Simulation summary

crystal, space group, case, functional, remark, result
θ-Al2O3, C2/m, "N on O's site, on the O site with 3 Al neighbours at a mean 1.83 Å, net spin 0 μB at charge +3 and 1 μB at charge +2", DD-r²SCAN, it has rearranged away from the named sites; the same atoms are lower as another defect, "mass-weighted structural difference ΔQ = (Σ m_i ΔR_i²)^½ between charge states +3 and +2 4.63 amu^½ Å; largest atom displacement on changing charge state, +3/+2 0.70 angstrom"
rutile TiO2, No. 136, "Pd-on-Ti substitution, total spin moment of 1 μB in the -1 charge state and 2 μB in the -2 charge state", HSE06, depends on the cell's size, "mass-weighted structural difference ΔQ = (Σ m_i ΔR_i²)^½ between charge states -1 and -2 2.24 amu^½ Å; largest atom displacement on changing charge state, -1/-2 0.15 angstrom"
diamond cubic Si, Fd-3m, "Al on Si's site next to B on Si's site, net spin 1 μB at charge -1 and 0 μB at charge -2", HISS, the pair isn't bound at some charges, "mass-weighted structural difference ΔQ = (Σ m_i ΔR_i²)^½ between charge states -1 and -2 1.13 amu^½ Å; largest atom displacement on changing charge state, -1/-2 0.12 angstrom"
zinc blende SiGe, -, "Au-on-Si substitution, chemically ordered alloy, total spin moment of 0 μ_B in the -1 charge state and 1 μ_B in the -2 charge state", HSE06, the spin is unsure; the same atoms are lower as another defect, "mass-weighted structural difference ΔQ = (Σ m_i ΔR_i²)^½ between charge states -1 and -2 2.02 amu^½ Å; largest atom displacement on changing charge state, -1/-2 0.08 angstrom"